{"formula": "atomic I adsorbed on Co/Si-terminated CoSi(100) precovered with 3.2 Me-amd per nm²", "case": "1.56 nm² cell, Me-amd: N,N'-dimethylacetamidinate", "xc": "optB88-vdW//rev-vdW-DF2", "remark": "the same calculation in rev-vdW-DF2 missed its lab check on clean surfaces; the layer has a lower arrangement that the search missed", "adsorption energy (negative if bound) [eV]": -2.64}